Simulation summary

Within r2SCAN+rVV10, the reaction O-H* + Hf(MeCp)2Me(OMe) → O-Hf(MeCp)2Me* + MeOH (Hf(MeCp)2Me(OMe) = methoxo(methyl)bis(methylcyclopentadienyl)hafnium) at a full inhibitor layer of acetylacetone (enol) (bound by Hacac + OH* → C5H7O2* + H2O; 3.3 per nm²), less one molecule per cell, on OH-terminated amorphous HfO2 (6.7 OH nm⁻²) (slab cell with a surface area of 1.19 nm²) (remark: a spectator ligand has slipped on or left its metal; one patch of a glass that a learned potential made) is found to have a d_short(H-O) of the reacting pairs at the TS of 1.14 Å, a longer active H-O distance in the transition state of 1.29 Å, a d_short(Hf-O) of the reacting pairs at the TS of 2.10 Å and a longer active Hf-O distance in the transition state of 2.20 Å.
The reaction [C6H5N]H* + RuO4 → [C6H5N]ORuO2(OH)* at a full inhibitor layer of aniline (bound by aniline → C6H6N* + ½ H2; 5.4 per nm²), less one molecule per cell, on clean (111) facet of Cu (slab cell with a surface area of 1.48 nm²) was studied in r2SCAN+rVV10, where its reacting H-O distance at the transition state equals 1.47 Å, its reacting C-O distance at the transition state equals 1.81 Å and its reacting C-H distance at the transition state equals 1.18 Å.
Within r2SCAN+rVV10, the reaction [C3H8Si]H* + RuO4 → [C3H8Si]ORuO2(OH)* at a full inhibitor layer of (dimethylamino)trimethylsilane (bound by SiMe3(NMe2) + H* → SiC3H9* + C2H7N; 0.7 per nm²) on methylated amorphous SiO2 (a model of SiOCH), with 2.8 Si-CH3 and 1.4 OH per nm² (1.45 nm² cell) (remark: an unconfirmed saddle; one patch of a glass that a learned potential made; the slab may have a lower form) is found to have a reacting H-O distance at the transition state of 1.12 Å, a reacting C-O distance at the transition state of 2.33 Å and a reacting C-H distance at the transition state of 1.46 Å.
Within r2SCAN+rVV10, the reaction N-H* + MoO2(acac)2 → N-MoO2(acac)* + Hacac (MoO2(acac)2 = bis(acetylacetonato)dioxomolybdenum) at a full inhibitor layer of acetic acid (bound by AcOH + NH2* → C2H3O2* + NH3; 4.3 per nm²), less one molecule per cell, on amorphous Si3N4 with 4.3×10¹⁴ cm⁻² NH2 and 4.3×10¹⁴ cm⁻² NH (slab cell with a surface area of 1.16 nm²) (remark: one patch of a glass that a learned potential made; the slab has a lower form) is found to have a reacting H-O distance at the transition state of 1.21 Å, a reacting Mo-N distance at the transition state of 2.06 Å, a reacting N-H distance at the transition state of 1.32 Å, a d_short(Mo-O) of the reacting pairs at the TS of 2.25 Å and a longer active Mo-O distance in the transition state of 3.30 Å.
Within r2SCAN+rVV10, the reaction [C5H6O2]H* + MoO2Cl2 → [C5H6O2]MoOCl2(OH)* at a full inhibitor layer of acetylacetone (enol) (bound by Hacac → C5H7O2* + ½ H2; 2.4 per nm²) on clean (111) facet of Pt (slab cell with a surface area of 1.67 nm²) is found to have a d_short(H-O) of the reacting pairs at the TS of 1.18 Å, a longer active H-O distance in the transition state of 1.24 Å and a reacting Mo-O distance at the transition state of 2.79 Å.
The reaction Hf(NMe2)4 → C8H23HfN4* + H* (by C-H scission; Hf(NMe2)4 = tetrakis(dimethylamido)hafnium) at a full inhibitor layer of acetic acid (bound by AcOH + OH* → C2H3O2* + H2O; 3.8 per nm²) on model Ru native oxide: disordered RuO2 overlayer on Ru(0001), 3.8 OH per nm² (slab cell with a surface area of 1.57 nm²) was studied in r2SCAN+rVV10 (remark: one patch of a glass that a learned potential made), where its reacting H-O distance at the transition state equals 1.18 Å, its reacting C-H distance at the transition state equals 1.44 Å and its reacting C-Ru distance at the transition state equals 3.05 Å.
Within r2SCAN+rVV10, the reaction O-H* + AlMe2(OiPr) → O-AlMe2* + iPrOH (AlMe2(OiPr) = isopropoxodimethylaluminium) at a full inhibitor layer of acetic acid (bound by AcOH + OH* → C2H3O2* + H2O; 5.4 per nm²) on OH-terminated amorphous Al2O3 (7.2 OH nm⁻²) (slab cell with a surface area of 1.11 nm²) (remark: one patch of a glass that a learned potential made; the reference layer relaxed to a lower form; the slab has a lower form) is found to have a d_short(H-O) of the reacting pairs at the TS of 1.22 Å, a longer active H-O distance in the transition state of 1.22 Å, a d_short(Al-O) of the reacting pairs at the TS of 1.85 Å and a longer active Al-O distance in the transition state of 1.92 Å.
The reaction [C5H6O2]H* + MoO2Cl2 → [C5H6O2]MoOCl2(OH)* at a full inhibitor layer of acetylacetone (enol) (bound by Hacac → C5H7O2* + ½ H2; 2.5 per nm²) on clean (0001) facet of Ru (slab cell with a surface area of 1.57 nm²) was studied in r2SCAN+rVV10, where its d_short(H-O) of the reacting pairs at the TS equals 1.02 Å, its longer active H-O distance in the transition state equals 1.58 Å and its reacting Mo-O distance at the transition state equals 3.24 Å.